{"formula": "orthorhombic FeCoNi2", "sg": "Pmm2", "case": "(010) biaxial strain, ε = +1.6%", "xc": "PBEsol", "length of lattice vector a [Å]": 3.529, "b-axis lattice constant [Å]": 3.440, "c-axis lattice parameter [Å]": 10.59, "calculated density [g/cc]": 8.995, "⟨dNN⟩ [Å]": 2.455, "minimum distance from Co to its nearest neighbors [Å]": 2.446}